HSEsol predicts that Al5Ga3P4As4 (Cm) (remark: doubtful: it includes the strain energy of another functional's geometry) has a Ga₂PAs–Al₂PAs mixing energy (P21/m endmembers as reference) of -7.677 meV atom⁻¹.